Calculated properties

1. Rh5Pt4 (space group I4/mmm): DFT-r2SCAN shear modulus G 122 GPa, tensile modulus 319 GPa
2. Ge3O8Zn2 (space group P4332): DFT-r2SCAN shear modulus G 66 GPa, tensile modulus 175 GPa
3. MgSbF5 (space group P21/c): r2SCAN+rVV10 shear modulus G 30 GPa, tensile modulus 75 GPa
4. La2GaN3 (space group C2/c): DFT-r2SCAN shear modulus G 64 GPa, tensile modulus 166 GPa